Formula & Symmetry & Case & Functional & Remark & Result \\
\hline
o-hafnium dioxide & Pca2$_1$ & $\mathrm{Sr_{Hf}}$-$\mathrm{Sr_{Hf}}$ pair, minimum-energy configuration at every charge state & HSE06 hybrid DFT & not checked against measurements & ΔV$_{rel}$ (q = -1, E$_F$ = E$_V$) 27.9 Å3; relaxation volume in charge state -1 with the Fermi level at the conduction band minimum 26.5 Å3 \\
GaAs (gallium monoarsenide) & - & vanadium at the gallium position, minimum-energy configuration at every charge state & r2SCAN meta-GGA & - & relaxation volume in charge state 0 1.8 Å3; slope of the defect formation energy versus biaxial strain in the (001) plane (tensile positive) for charge state 0 -10 meV/%; slope of defect formation energy vs. axial tensile strain, uniaxial stress in the [110] direction, q = 0 -5 meV/% \\
Si (elemental silicon) & - & $\mathrm{As_{Si}}$-$\mathrm{Se_{Si}}$ pair, minimum-energy configuration at every charge state & HSE06 hybrid DFT & - & relaxation volume in charge state 0 7.4 Å3; slope of the defect formation energy versus biaxial strain in the (001) plane (tensile positive) for charge state 0 -57 meV/%; lowest slope of formation energy vs. tensile strain among defect orientations, uniaxial stress along [110], charge 0 -60 meV/%; strain derivative of the defect formation energy for uniaxial stress along [110] (tensile strain positive), charge state 0, maximum over defect orientations 6 meV/% \\
MgO (magnesium monoxide) & - & $\mathrm{Ga_{Mg}}$-$\mathrm{Ga_{Mg}}$ pair, minimum-energy configuration at every charge state & r2SCAN meta-GGA & the pair may not be bound; not checked against measurements & ΔV$_{rel}$ (q = -2, E$_F$ = E$_V$) 28.9 Å3; relaxation volume in charge state -2 with the Fermi level at the conduction band minimum 9.3 Å3; min. slope of formation energy vs. (001) biaxial tensile strain across orientational variants of the defect, q = -2, E$_F$ = VBM -431 meV/%; max. slope of formation energy vs. (001) biaxial tensile strain across orientational variants of the defect, q = -2, E$_F$ = VBM -411 meV/%; rate of change of the formation energy with uniaxial-stress tensile strain along [110], q = -2, Fermi energy at the valence band edge, lowest value over orientations -256 meV/%; formation energy change per unit tensile strain under [110] uniaxial stress, highest value over orientations, q = -2, E$_F$ at the valence band maximum -154 meV/% \\
wurtzite GaN & P63mc & Fe on Ga's site next to P on N's site, in its lowest form at each charge & DD-r2SCAN & not checked against measurements & ΔV$_{rel}$ (q = +1, E$_F$ = E$_V$) 13.2 Å3; relaxation volume in charge state +1 with the Fermi level at the conduction band minimum 19.3 Å3; biaxial strain coefficient of the formation energy ((001) plane, tensile strain positive) in charge state +1, Fermi energy at the valence-band maximum -392 meV/%; linear coefficient of E$_f$(ε) for uniaxial stress in the [100] direction, ε > 0 in tension, charge state +1, ε$_F$ at the VBM -132 meV/% \\
alpha-aluminium oxide & - & $\mathrm{Ca_{Al}}$-$\mathrm{H_{i}}$ pair, minimum-energy configuration at every charge state & DD-r2SCAN & not checked against measurements & ΔV$_{rel}$ (q = +1, E$_F$ = E$_V$) 14.3 Å3; relaxation volume in charge state +1 with the Fermi level at the conduction band minimum 22.3 Å3 \\
β-trisilicon tetranitride & P6$_3$/m & $\mathrm{Al_{Si}}$-$\mathrm{O_{N}}$ pair, minimum-energy configuration at every charge state & HSE06 hybrid DFT & not checked against measurements & relaxation volume in charge state 0 2.7 Å3; slope of the defect formation energy versus biaxial strain in the (001) plane (tensile positive) for charge state 0 -39 meV/%; lowest slope of formation energy vs. tensile strain among defect orientations, uniaxial stress along [100], charge 0 -28 meV/%; strain derivative of the defect formation energy for uniaxial stress along [100] (tensile strain positive), charge state 0, maximum over defect orientations 6 meV/% \\
Ge (germanium) & - & $\mathrm{In_{Ge}}$-$\mathrm{S_{Ge}}$ pair, minimum-energy configuration at every charge state & r2SCAN meta-GGA & - & ΔV$_{rel}$ (q = +1, E$_F$ = E$_V$) 11.9 Å3; relaxation volume in charge state +1 with the Fermi level at the conduction band minimum 19.3 Å3; biaxial strain coefficient of the formation energy ((001) plane, tensile strain positive) in charge state +1, Fermi energy at the valence-band maximum -69 meV/%; rate of change of the formation energy with uniaxial-stress tensile strain along [110], q = +1, Fermi energy at the valence band edge, lowest value over orientations -39 meV/%; formation energy change per unit tensile strain under [110] uniaxial stress, highest value over orientations, q = +1, E$_F$ at the valence band maximum -28 meV/% \\
rhombohedral lanthanum aluminum oxide & R-3c & vanadium at the aluminum position, minimum-energy configuration at every charge state & DD-r2SCAN & rough, as the host's stress is far from linear; not checked against measurements & relaxation volume in charge state 0 6.6 Å3 \\
wurtzite ZnO & P63mc & N on O's site next to interstitial Li, in its lowest form at each charge & r2SCAN meta-GGA & not checked against measurements & relaxation volume in charge state 0 5.6 Å3; slope of the defect formation energy versus biaxial strain in the (001) plane (tensile positive) for charge state 0 -48 meV/%; lowest slope of formation energy vs. tensile strain among defect orientations, uniaxial stress along [100], charge 0 -15 meV/%; strain derivative of the defect formation energy for uniaxial stress along [100] (tensile strain positive), charge state 0, maximum over defect orientations -9 meV/% \\
cubic boron monoarsenide & - & $\mathrm{Bi_{B}}$, minimum-energy configuration at every charge state & DD-r2SCAN & not checked against measurements & relaxation volume in charge state 0 28.6 Å3; slope of the defect formation energy versus biaxial strain in the (001) plane (tensile positive) for charge state 0 -398 meV/%; lowest slope of formation energy vs. tensile strain among defect orientations, uniaxial stress along [110], charge 0 -220 meV/%; strain derivative of the defect formation energy for uniaxial stress along [110] (tensile strain positive), charge state 0, maximum over defect orientations -171 meV/% \\
cubic yttrium(III) oxide & Ia-3 & $\mathrm{Hf_{Y}}$-$\mathrm{V_{O}}$ pair, minimum-energy configuration at every charge state & DD-r2SCAN & not checked against measurements & ΔV$_{rel}$ (q = +1, E$_F$ = E$_V$) -6.5 Å3; relaxation volume in charge state +1 with the Fermi level at the conduction band minimum -1.8 Å3; min. slope of formation energy vs. (001) biaxial tensile strain across orientational variants of the defect, q = +1, E$_F$ = VBM 57 meV/%; max. slope of formation energy vs. (001) biaxial tensile strain across orientational variants of the defect, q = +1, E$_F$ = VBM 69 meV/%; rate of change of the formation energy with uniaxial-stress tensile strain along [110], q = +1, Fermi energy at the valence band edge, lowest value over orientations 1 meV/%; formation energy change per unit tensile strain under [110] uniaxial stress, highest value over orientations, q = +1, E$_F$ at the valence band maximum 45 meV/% \\